Calculated properties

When WC (11-20) grown on YbHg (111) is calculated with r2SCAN+rVV10, the work of separation (WoS) is 2.52 J/m^2, the shortest interatomic distance across the interface is 2.28 Å and the work function difference (WC minus YbHg) is 1.98 eV.